First-principles data

r2SCAN molecular dynamics gives one impact of a neutral 25 eV Ar atom on Si(111), with one H on each top Si atom (incident along the normal, aimed at a point 0.1 Å from the highest Si atom, on a line that passes 0.10 Å from H 1.5 Å above the top and 0.10 Å from Si at the top, slab at 0 K, depths below the host's highest atom, negative above it) (remark: one trajectory, not a mean) a distance from the projectile to the nearest atom at 35.1 fs of 1.99 Å, a distance from the projectile to the nearest atom at 46.7 fs of 2.07 Å, a distance from the projectile to the nearest atom at 112.8 fs of 3.17 Å, a distance from the projectile to the nearest atom at 195.2 fs of 2.96 Å, a distance from the projectile to the nearest atom at 273.1 fs of 3.30 Å and a distance from the projectile to the nearest atom at 308.8 fs of 3.83 Å. HSE06 gives Si on Al's site next to Si on Al's site in α-Al2O3 (space group R-3c) (charge -1, spin 1/2, about C3 symmetry, nucleus: Si with 3 O at 1.63 Å and 1 Si at 2.15 Å, part of the defect, 2.15 Å from the atom with the most spin) (remark: this charge is never the stable one) a Voronoi spin population of the atom of 0.005 electrons, an integrated s spin density inside the atomic PAW sphere of 0.001 electrons and an integrated p spin density inside the atomic PAW sphere of 0.002 electrons. r²SCAN gives the recoil ejection of Si from the surface of SiO$_{2}$ in the α-cristobalite phase with 4.9 Cl atoms per nm² on its (101) facet (Si atom 3.37 Å below the topmost atom, with 4 Si-O bonds to the surface, recoil along the outward surface normal, 1.63 nm² cell, 0 K) a mean Si–O anchoring bond length, pre-kick of 1.61 Å, a pre-recoil Bader charge Q$_{B}$ of the Si that receives the kick of 3.24 e and a pre-recoil average Bader net charge of the oxygen atoms bonded to it of -1.62 e. r²SCAN predicts that the V_Al–P complex in AlMo$_{3}$ (space group Pm$\bar{3}$n) (P at a site neighboring 12 Mo) (remark: not checked against measurements) has an interstitial P–vacancy binding energy without zero-point correction (positive = attractive) of 7.95 eV and a ZPE-corrected binding energy of interstitial phosphorus to the vacancy (positive for attraction) of 7.98 eV. r2SCAN+rVV10 gives an isolated W adatom on Al(111) whose top layer contains Ge at a fraction of 1/4 (remark: not checked against measurements; the adatom is metastable, as it's lower once it enters or rearranges the surface; it may sink or react before it hops; functionals disagree on its spin; the added element's arrangement is assumed) an adatom migration barrier for hopping in the most favorable direction of 0.372 eV and an activation barrier for atomic exchange between the adatom and the surface layer of 0.029 eV. r²SCAN gives InAs (F-43m) with Al on 3.12% of the In sites (5.6×10²⁰ cm⁻³) (periodic array of neutral dopants, at the undoped r2SCAN+rVV10 lattice, no spin-orbit coupling) (remark: not checked against measurements) a root-mean-square matrix element for electron scattering by dopants, multiplied by the cell volume, at wavevector transfer 0.90 Å⁻¹ and 1.27 eV from the band edge of 38 eV Å³. DLPNO-CCSD(T)/CBS//B3LYP-D4 plus ωB97M-V/SMD solvation gives the aqueous cleavage of the Si-N bond of SiF3-N(CH3)2 (a cluster model of SiCN) by water (3 further explicit waters, in pure water, associative path) (remark: this method missed its lab check; ωB97M-V's Si-N barriers are far below those from measured etch rates) a largest free energy barrier at 25 °C measured from the reactants or any preceding minimum of 46.1 kJ/mol and a log10 of the Eyring rate constant per bond (s⁻¹) in pure water at 25 °C of 4.7. harmonic transition-state theory on RPBE//rev-vdW-DF2 predicts that the decomposition of adsorbed Al(CH$_{3}$CH(CH$_{2}$)CH$_{3}$)Cl to surface-bound Al(CH$_{3}$CH(CH$_{2}$)CH$_{3}$) and an adsorbed chlorine atom on the Al/Ru-terminated (110) surface of RuAl has a base-10 logarithm of the forward reaction rate constant in s⁻¹ at 200 °C of 12.0, a base-10 logarithm of the forward reaction rate constant in s⁻¹ at 300 °C of 12.1, a base-10 logarithm of the forward reaction rate constant in s⁻¹ at 400 °C of 12.2 and a log10 of the reverse rate constant in s⁻¹ at 300 °C, per site at unit coverages of 11.2. RPBE predicts that interstitial fluorine diffusion in rocksalt TaC (space group Fm$\bar{3}$m) (path: the lowest for long-range travel) (remark: not checked against measurements) has a lowest principal value of the elastic dipole difference, saddle point minus orientation-averaged ground state (positive = expansive) of 1.3 eV, a second-largest eigenvalue of the migration dipole tensor P$_{sad}$ − ⟨P$_{gs}$⟩, ground state averaged over its orientations, positive sign for dilation of 1.3 eV and a ΔP$_{max}$, largest principal elastic dipole of the transition state after subtracting the orientation-averaged ground-state dipole (positive for dilatation of the crystal) of 1.9 eV. ωB97M-V//ωB97X-D3(BJ) gives the reactant complex of the gas-phase ligand exchange MoH2(O)Cl2 + AlH3 → MoH3(O)Cl + AlH2Cl (singlet) (remark: not checked against measurements) an enthalpy relative to the separated reactants at 298 K of -107.5 kJ/mol. HSE06 predicts that a complex of a cadmium atom occupying a gallium lattice site and a calcium atom occupying a gallium lattice site in GaN (total magnetic moment 0 μB for q = 0 and 1 μB for q = -1) (remark: the spin is unsure; may be a broken-symmetry spin state) has a mass-weighted atomic displacement between the relaxed 0 and -1 charge states of 2.01 amu^½ Å and a largest atom displacement on changing charge state, 0/-1 of 0.16 Å. HSE06 on r2SCAN+rVV10 geometries gives (Li, Sc)-codoped w-ZnO with Li on 16.7% and Sc on 16.7% of cation sites (fully relaxed, one Zn$_{32}$Li$_{8}$Sc$_{8}$O$_{48}$ SQS, lowest unconstrained polarization switching pathway found for 48 f.u.) (remark: not checked against measurements) an energy barrier for polarization reversal of 30.0 meV per formula unit.